Task: estimate the r²SCAN result for CaPt5Ga2 in Immm.
Answer: nearest neighbours (Pt–Ga) 2.42 Å and nearest neighbours (Ca–Ga) 3.17 Å

Q: What does r2SCAN+U give for SrCr10O15 in Cmce?
A: The nearest neighbours (Cr–O) is 1.94 Å and the nearest neighbours (Sr–O) is 2.61 Å.